Compound & Symmetry & System & Functional & Remark & Result \\
\hline
Pd8Sn3 & No. 12 & uniaxial [100] strain of +1.5% & r2SCAN & doubtful: the average over energy may be far from the value at the Fermi level itself, and can even change the other way & D(E) averaged from about 0.4 eV below to about 0.4 eV above EF 0.405 states/eV per atom \\
In8Se3 & No. 166 & - & r2SCAN+rVV10 & - & D(E) averaged from about 0.4 eV below to about 0.4 eV above EF 0.387 states/eV per atom \\
Hg5Zn2Te7 & No. 166 & - & WC & doubtful & D(E) averaged from about 0.4 eV below to about 0.4 eV above EF 0.468 states/eV per atom \\
C18H10Cl2P2O4 & No. 14 & - & HSE06+D3(BJ) & - & D(E) averaged from about 0.4 eV below to about 0.4 eV above EF 0.065 states/eV per atom \\
FePt6Au & No. 139 & using the FePt6Cu cell parameters & PBEsol & - & D(E) averaged from about 0.4 eV below to about 0.4 eV above EF 1.057 states/eV per atom; largest local magnetic moment (spin contribution) 3.126 μB \\
C4H2N2S4 & No. 14 & pressurized to 4.5 GPa & LDA & - & D(E) averaged from about 0.4 eV below to about 0.4 eV above EF 0.209 states/eV per atom \\
Cd3InTa2Pd18 & I4mm & - & SOGGA11 & - & D(E) averaged from about 0.4 eV below to about 0.4 eV above EF 0.662 states/eV per atom \\
Sn2CuTe2F2 & No. 115 & - & r2SCAN & doubtful & D(E) averaged from about 0.4 eV below to about 0.4 eV above EF 0.393 states/eV per atom \\